When the reaction Ru(dmbd)(CO)3* → Ru(CH3C(CH)C(CH2)CH3)(CO)3* + H* on Ru(0001) precovered with 3.8 NH per nm² (1.59 nm² cell, dmbd: 2,3-dimethylbutadiene) is calculated with harmonic transition-state theory on optB88-vdW//rev-vdW-DF2 (remark: the same calculation in rev-vdW-DF2 missed its lab check on clean surfaces' barriers; DFT didn't follow the whole path; may be too fast, as any rise to the separated fragments isn't counted), the log10 of the forward rate constant in s⁻¹ (200 °C) is 8.4, the log10 of the forward rate constant in s⁻¹ (300 °C) is 9.3, the log10 of the forward rate constant in s⁻¹ (400 °C) is 10.0 and the log10 of the reaction probability per collision from the gas (300 °C, if the layer doesn't block it) is 0.0.